Calculated properties

TiW (No. 221) by PBE → mean density of states in a window of roughly ±0.4 eV centred on E_F 1.496 states/eV per atom